Computed values

| formula | symmetry | case | theory | remark | result |
|---|---|---|---|---|---|
| Ga₄SiO₈ | C2/m, no. 12 | at 1.5 GPa | revTPSS | doubtful | hole eff. mass (directional harmonic avg.) 3.802 mₑ |
| ordered Sn₀.₅Si₀.₅O₂ | Cc, no. 9 | - | PBEsol | doubtful | hole eff. mass (directional harmonic avg.) 3.899 mₑ |
| AgLi₃H₈N₄ | I4̄, no. 82 | biaxially strained by -1.5% in the (001) plane | AM05 | - | hole eff. mass (directional harmonic avg.) 2.485 mₑ; strain energy 0.555 meV atom⁻¹; direction-averaged in-plane stress σ_ip (positive for tension) -0.735 GPa |
| ordered WSe₀.₂₅Te₁.₇₅ | P3m1, no. 156 | - | GLLB-SC | doubtful | hole eff. mass (directional harmonic avg.) 0.591 mₑ |
| Be₃ZnO₄ | Amm2, no. 38 | +1.5% uniaxial deformation along [010] | PBE | - | hole eff. mass (directional harmonic avg.) 1.335 mₑ; strain energy 1.284 meV atom⁻¹; axial stress under uniaxial loading (tensile positive) 3.409 GPa |
| PbSnO₃ | Pm3̄m, no. 221 | with the lattice vectors of PbTiO₃ | AM05 | - | hole eff. mass (directional harmonic avg.) 0.602 mₑ |
| Pb2O3 | P21/c | - | LAK | - | hole eff. mass (directional harmonic avg.) 2.491 mₑ |
| NaLiTaNbO₆ | R3, no. 146 | biaxially strained by +0.75% in the (0001) plane | vdW-DF-cx | - | hole eff. mass (directional harmonic avg.) 2.411 mₑ; strain energy 0.871 meV atom⁻¹; direction-averaged in-plane stress σ_ip (positive for tension) 1.676 GPa |